Computed values

With DFT (PBEsol), we obtain for Mn1 Mo1 in Pm3̄m, No. 221 a N(E) within ~0.2 eV of EF of 1.407 states/eV per atom and an average band velocity magnitude at EF of 3.515 10⁵ m/s. Calculations on S2 Se1 Sn4 Te1 in Pm, No. 6 with rVV10 yield a conduction-band effective mass of 0.34 m0.